DFT results

Formula & Case & Functional & Remark & Thermodynamic threshold energy at 0 K [eV] \\
\hline
gas-phase ion-pair dissociation e⁻ + RhClBr$_{2}$ → RhBr$_{2}$⁺ + Cl⁻ + e⁻ & - & ωB97M-V//ωB97X-D3(BJ) & not checked against measurements; a ground state's spin is unsure & 8.20 \\
gas-phase dissociative ionization e⁻ + AlEtCl2 → AlCl2 + C2H5⁺ + 2 e⁻ & - & ωB97M-V//ωB97X-D3(BJ) & not checked against measurements & 11.41 \\
the gas-phase dissociative ionization e⁻ + SiCl(OMe)3 → SiCl(OMe)2 + OCH3⁺ (rearranged) + 2 e⁻ & - & B2GP-PLYP-D3(BJ)//ωB97X-D3(BJ) & not checked against measurements & 12.40 \\
gas-phase ion-pair formation e⁻ + AcOnBu → CH3CH2CH2CH2O⁻ + CH3CO⁺ + e⁻ & parent molecule: butyl acetate & ωB97M-V//ωB97X-D3(BJ) & not checked against measurements & 9.45 \\
gas-phase ion-pair dissociation e⁻ + SiH$_{2}$FCl → SiH$_{2}$Cl⁺ + F⁻ + e⁻ & - & r2SCAN-D4//ωB97X-D3(BJ) & not checked against measurements & 11.17 \\
gas-phase dissociative ionization e⁻ + PH(OMe) → PH + OCH3⁺ (rearranged) + 2 e⁻ & - & ωB97M-V//ωB97X-D3(BJ) & not checked against measurements & 10.54 \\
gas-phase dissociative ionization e⁻ + (CH2SiCl2)2 → C2H3Cl4Si2 (SMILES Cl[Si]1(Cl)[CH][Si](Cl)(Cl)C1) + H⁺ + 2 e⁻ & parent molecule: 1,1,3,3-tetrachloro-1,3-disilacyclobutane & CCSD(T)//ωB97X-D3(BJ) & not checked against measurements & 17.84 \\
Al2Cl6(g) + e⁻ → AlCl3⁻(g) + AlCl3(g) & - & CCSD(T)//ωB97X-D3(BJ) & not checked against measurements & -0.01 \\